Simulation summary

According to DFT-PBE, orthorhombic neodymium sesquitelluride (Pnma) has an energy of formation of -1.47 eV/atom. In the lab, Nd2Te3 (phase not stated) shows a formation enthalpy of -190 kcal/mol, or -1.65 eV/atom (298 K).